Q: What does HSE03 give for tetragonal CaFe2S4 (#87)?
A: The calculated energy band gap is 2.34 eV.